NH4MnF3 (P-4m2) by r²SCAN+rVV10 → volume 8.2 Å³ per atom
cesium cadmium bromide (Cs3CdBr5) (I4/mcm) by r2SCAN → calculated band gap 3.68 eV
intermetallic Np2Co2In (P4/mbm) by r2SCAN → magnetic moment 1.21 μB per atom
VMo2N3 (P3m1) by r2SCAN → shear modulus 246 GPa, Young's modulus 602 GPa
Lu4Hf2O7N2 (C2/m) by HSE06 → calculated least direct gap 4.59 eV
CsBe3SeI5 (C2221) by r²SCAN+rVV10 → calculated least direct gap 3.90 eV
tantalum tungsten carbide (Ta3WC3) (R3m), compare: mixture by RPBE → volume in RPBE 12.29 Å³ per atom, formation energy in RPBE -0.453 eV per atom
potassium nickel selenide (K2Ni3Se4) (Fddd) by HSE06 → calculated band gap 1.66 eV